DFT results

| Formula | System | Functional | Remark | Result |
|---|---|---|---|---|
| amorphous InGaZnO₄ | rhenium replacing indium, averaged over sites | HSE06 hybrid DFT | this method failed its lab check; a learned potential made the glass; only 1 of 6 sites gave a value | effective Hubbard U in charge state 0 -0.40 eV |
| amorphous HfAl2O5 | Ga on Al's site, mean over sites | HSE06 hybrid DFT | this method failed its lab check; a learned potential made the glass | effective Hubbard U in charge state -1 -1.13 eV |
| amorphous HfO2 | Mn on Hf's site, mean over sites | HSE06 hybrid DFT | this method failed its lab check; a learned potential made the glass | effective Hubbard U in charge state -1 1.15 eV |